At the r2SCAN+U level, In2V2O7 [C2/m, #12] shows a calculated smallest direct gap of 0.74 eV.